{"formula": "HfK2N4U", "sg": "No. 10", "xc": "r²SCAN", "valence-band hole effective mass at an angle of 2° to a [m_0]": 0.77, "hole eff. mass (b direction) [m_0]": 0.92, "m_h at 2° to the (001) plane normal [m_0]": 3.9}
{"formula": "Hf4ScZr4", "sg": "No. 139", "xc": "r²SCAN", "mean Sc Bader volume [Å3]": 13.7, "mean Hf Bader volume [Å3]": 24.8, "mean Zr Bader volume [Å3]": 23.4}
{"formula": "CSc2Si2Y2", "sg": "No. 139", "xc": "r²SCAN", "real part ε_1 of the complex permittivity for 633 nm light": 8.3, "imaginary relative permittivity (2nk) at 633 nm": 20}
{"formula": "Al3GeSr", "sg": "No. 107", "xc": "r²SCAN", "B_0 [GPa]": 57}
{"formula": "AgBa2Cu", "sg": "No. 26", "xc": "r²SCAN", "mean atomic volume [A^3/atom]": 34.1}
{"formula": "Cl6Cs2GeHg", "sg": "No. 225", "xc": "r2SCAN+SOC", "magnitude of the valence-band spin splitting [meV]": 0.00, "valence-band spin-splitting constant [eV Å]": 0.00, "spin splitting of the conduction band [meV]": 0.00, "k-linear conduction-band spin-splitting coefficient [eV Å]": 0.00}
{"formula": "Bi2NiO6Pd", "sg": "No. 14", "xc": "r2SCAN+U", "magnetization M [μ_B/atom]": 0.00}
{"formula": "Cl4CuLiMn", "sg": "No. 74", "xc": "r2SCAN+U", "average QTAIM charge of Li [e]": 0.91, "average QTAIM charge of Cu [e]": 0.68, "average QTAIM charge of Mn [e]": 1.45, "average QTAIM charge of Cl [e]": -0.76}